Computed values

Compound; Symmetry; Functional; Result
Rh2O3(II)-type iron sesquioxide; -; r²SCAN+U; "mean net atomic charge of Fe from Bader analysis 1.91 e; mean net atomic charge of O from Bader analysis -1.27 e"
SrMg4; I4/m; r2SCAN; "mean net atomic charge of Sr from Bader analysis 1.17 e; mean net atomic charge of Mg from Bader analysis -0.29 e"